compound, space group, system, theory, energy relative to the unstrained cell [meV/atom], "mean in-plane stress, positive in tension [GPa]"
orthorhombic InGa3PSb3, Amm2, "(100) plane strained biaxially by +3%, remaining dimensions unchanged", GGA-PBEsol, 18.41, 3.436